Computed values

Q: What does transition-state theory on RPBE//r²SCAN+rVV10 give for the etch step (*Si)2(*SiBr)SiBr + HCl(g) → (*Si)2SiBrCl + *SiHBr (HCl breaking the Si-Si dimer bond) on Br-terminated Si(100)-(2×1) (one Br per dimer atom) (computational cell spanning 1.18 nm² in the surface plane) (remark: r2SCAN+rVV10 missed its lab check on barriers)?
A: The log10 of the rate of crossing the barrier in s⁻¹ (from the gas at 1 Torr, per free site, 25 °C) is -43.3, the log10 of the rate of crossing the barrier in s⁻¹ (from the gas at 1 Torr, per free site, 250 °C) is -23.6 and the log10 of the rate of crossing the barrier in s⁻¹ (from the gas at 1 Torr, per free site, 600 °C) is -13.0.

Q: What does transition-state theory on RPBE//r²SCAN+rVV10 give for the etch step H(g) → H (on its neighbour O), with none of the surface's bonds parted (the first reaction of H• near the Si-O back bond of (*O)2(*S)SiF; S in place of one of the site's O neighbours) on silanol-terminated alpha-cristobalite SiO2 (101) surface, 4.9 OH nm⁻², all single silanols (simulation cell with a 1.63 nm² cross-section parallel to the surface) (remark: r2SCAN+rVV10 missed its lab check on barriers; another bond may react more easily; semilocal DFT tends to lower or remove radicals' barriers)?
A: The log10 of the rate of crossing the barrier in s⁻¹ (from the gas at 1 Torr, per free site, 25 °C) is -21.0, the log10 of the rate of crossing the barrier in s⁻¹ (from the gas at 1 Torr, per free site, 250 °C) is -9.8 and the log10 of the rate of crossing the barrier in s⁻¹ (from the gas at 1 Torr, per free site, 600 °C) is -3.9.